Computed values

According to hybrid DFT (HSE06), α-BaZr(PO4)2 in C2/m has a calculated band gap of 6.2 eV.
At the hybrid DFT (HSE06) level, SiSeS in P21/c shows a calculated band gap of 3.6 eV.
According to hybrid DFT (HSE06), Sr6N3Cl2F in P-3m1 has a calculated band gap of 2.8 eV.
According to hybrid DFT (HSE06), CdGa4O7 in C2/c has a calculated band gap of 3.8 eV.
According to DD-r²SCANH, Sc2S3 in Fddd has a calculated band gap of 2.2 eV. Experimentally, it has a band gap of 2.8 eV.
According to DD-r²SCANH with spin-orbit coupling, Al1 As4 In3 in P-43m has a calculated band gap of 1.0 eV.
According to hybrid DFT (HSE06), Ag2 Be1 Se4 Sn1 in I-4 has a calculated band gap of 1.5 eV.
At the hybrid DFT (HSE06) level, Y2Sc2Ga2O in I4/mmm shows a calculated band gap of 0.0 eV.